When TaNb$_{2}$C$_{3}$ in I4/mmm, tetragonal is calculated with PBE, the cell volume per atom is 11.3 Å³ per atom.